Q: What does RPA@PBEsol//r2SCAN+rVV10 give for CO on an a-Al2O3 surface with an OH density of 7.2 nm⁻² (coverage 0.90 per nm², intact) (remark: not checked against measurements; one small patch, and a learned potential made the glass; the surface is metastable, as it has a lower form)?
A: The binding energy to the surface (negative if bound) is -0.17 eV.

Task: estimate the ωB97M-V//r2SCAN+rVV10 result for NH3 on 2×1-reconstructed Si0.5Ge0.5(100) with both atoms of each dimer capped by one H (coverage 0.82 per nm², intact) (remark: not checked against measurements; one random arrangement of the alloy).
Answer: binding energy to the surface (negative if bound) -0.32 eV

Q: What does RPBE-D3//r2SCAN+rVV10 give for AlMe2(OiPr) adsorbed on bare anatase TiO2(101) (coverage 0.86 per nm², intact) (remark: not checked against measurements; counts from the monomer, though the vapour can be largely dimers)?
A: The binding energy to the surface (negative if bound) is -2.32 eV.

Q: What does HSE06-D3//r2SCAN+rVV10 give for SiH2(NHtBu)2 adsorbed on Si(111), with one H on each top Si atom (coverage 0.65 per nm², intact) (remark: not checked against measurements)?
A: The binding energy to the surface (negative if bound) is -0.63 eV.

Q: What does rev-vdW-DF2 give for SiH3(NEt2) adsorbed on bare TiN(100) (coverage 0.86 per nm², intact) (remark: the same calculation in r2SCAN+rVV10 missed its lab check)?
A: The binding energy to the surface (negative if bound) is -1.57 eV.

Q: What does r2SCAN+rVV10 give for CO adsorbed on α-cristobalite SiO2(101) with 4.9 F per nm² (coverage 0.61 per nm², intact) (remark: not checked against measurements)?
A: The binding energy to the surface (negative if bound) is -0.16 eV.

Q: What does r2SCAN+rVV10//rev-vdW-DF2 give for NH3 adsorbed on the Co(0001) surface (remark: the same calculation in rev-vdW-DF2 missed its lab check)?
A: The ΔE_ads (negative for stable adsorption) is -0.98 eV.

Q: What does rev-vdW-DF2//r2SCAN+rVV10 give for tBuOH adsorbed on β-Si3N4(0001) with 6.0 NH2 and 6.0 NH per nm² (coverage 0.67 per nm², intact) (remark: not checked against measurements)?
A: The binding energy to the surface (negative if bound) is -0.52 eV.

Q: What does rev-vdW-DF2 give for NH3 adsorbed on Mo(110) with a precoverage of 12.5 NH nm⁻² (1.12 nm² cell) (remark: this method missed its lab check on clean surfaces)?
A: The ΔE_ads (negative for stable adsorption) is -0.56 eV and the ΔΔE_ads vs. clean surface (positive = weaker binding) is 0.56 eV.

Q: What does optB88-vdW//rev-vdW-DF2 give for HCl on the (111) surface of rhodium precovered with 6.0 nitrogen atoms per nm² (1.01 nm² cell) (remark: the same calculation in rev-vdW-DF2 missed its lab check on clean surfaces; the layer has a lower arrangement that the search missed)?
A: The ΔE_ads (negative for stable adsorption) is -0.56 eV and the ΔΔE_ads vs. clean surface (positive = weaker binding) is -0.21 eV.

Task: estimate the RPBE-D3//r2SCAN+rVV10 result for adsorbed ZrCl4 on clean In0.5Ga0.5As(110) (coverage 0.69 per nm², intact) (remark: the same calculation in r2SCAN+rVV10 missed its lab check; the alloy is an ordered stand-in).
Answer: binding energy to the surface (negative if bound) -1.01 eV

Task: estimate the vdW-DF2 result for adsorbed H2O on bare Cu(111) (coverage 1.14 per nm², intact) (remark: the same calculation in r2SCAN+rVV10 missed its lab check).
Answer: binding energy to the surface (negative if bound) -0.22 eV

Task: estimate the rev-vdW-DF2 result for SiHCl3 adsorbed on the O-precovered (7.7 nm⁻²), Co/Si-terminated CoSi(100) surface (1.17 nm² cell) (remark: this method missed its lab check on clean surfaces; the surface itself rearranges; the layer rearranges into a lower form than its reference; an adsorbed state may be short-lived; it may split as it lands; the layer has a lower arrangement that the search missed).
Answer: ΔE_ads (negative for stable adsorption) -0.85 eV

Q: What does r2SCAN+rVV10//rev-vdW-DF2 give for Ir(MeCp)(cod) adsorbed on Ir(111) precovered with 1.2 (MeCp) per nm² (1.61 nm² cell, cod: 1,5-cyclooctadiene) (remark: the same calculation in rev-vdW-DF2 missed its lab check on clean surfaces)?
A: The ΔE_ads (negative for stable adsorption) is -1.42 eV.

Task: estimate the RPBE//rev-vdW-DF2 result for MoOCl2 adsorbed on Si-terminated tetragonal MoSi2(112) precovered with 12.1 O per nm² (1.24 nm² cell) (remark: the same calculation in rev-vdW-DF2 missed its lab check on clean surfaces; the surface itself rearranges; the layer rearranges into a higher form than its reference, and a lower one may exist; an adsorbed state may be short-lived; the layer has a lower arrangement that the search missed; may include a further rebuilding of the surface).
Answer: ΔE_ads (negative for stable adsorption) 0.52 eV and ΔΔE_ads vs. clean surface (positive = weaker binding) 3.10 eV

Task: estimate the r2SCAN+rVV10//rev-vdW-DF2 result for Si2H6 adsorbed on the Br-precovered Si-terminated C54-TiSi2(111) surface (8.8 Br/nm²) (1.36 nm² cell) (remark: the same calculation in rev-vdW-DF2 missed its lab check on clean surfaces; the surface itself rearranges; the layer has a lower arrangement that the search missed; may include a further rebuilding of the surface; the layer is metastable).
Answer: ΔE_ads (negative for stable adsorption) -0.29 eV